{"formula": "PbSe2Zn", "sg": "Cm", "xc": "DFT-LDA", "mean electron mass [electron masses]": 0.14}
{"formula": "S2W", "case": "free-standing 2D crystal, +1% in-plane biaxial strain", "xc": "DFT (PBEsol)", "mean electron mass [electron masses]": 0.29}
{"formula": "HfO6Pb2Zr", "sg": "P4/mmm", "xc": "DFT (PBEsol)", "remark": "doubtful", "mean electron mass [electron masses]": 0.26}
{"formula": "MgZn2O3", "sg": "P63mc", "case": "at 3 GPa", "xc": "DFT (PBEsol)", "mean electron mass [electron masses]": 0.22}
{"formula": "HgZn4S5", "sg": "R3m", "xc": "DFT (r2SCAN)", "mean electron mass [electron masses]": 0.17}
{"formula": "C2SiTi", "sg": "P-4m2", "xc": "DFT (PBEsol)", "mean electron mass [electron masses]": 0.52}
{"formula": "CdPbTe2", "sg": "P3m1", "xc": "PBE+D3", "mean electron mass [electron masses]": 0.29}
{"formula": "CrO3", "sg": "Ama2", "case": "biaxial ε∥ = +1.6%, (010) plane", "xc": "PBE+D3(BJ)", "remark": "doubtful", "mean electron mass [electron masses]": 6.71}